First-principles data

SnGe5S6 (P2/m) was studied in DFT-r2SCAN, where its ΔE_f equals -0.18 eV/atom.

HfIrAu (No. 63) was studied in r²SCAN+rVV10, where its ΔE_f equals -0.65 eV/atom.